Simulation summary

crystal & system & method & remark & core-level Ir 4f7/2 binding energy (from the Fermi level, calibrated to one measured line) [eV] & core-level Ir 4f7/2 binding-energy shift (relative to the substrate's own line) [eV] \\
\hline
bare Ir(111) & surface Ir atom (bonded to 9 Ir, and to Ti of the adsorbate; level with the adsorbate-free surface's top heavy atom; one of 2 alike) beside reacted TiI4 (split into I2Ti (on Ir) and 2 × I (on Ir)), coverage 0.98 per nm² & RPBE ΔSCF on r2SCAN+rVV10 geometries & its lab check passed, but had no case like this; other products may be lower & 60.48 & -0.33 \\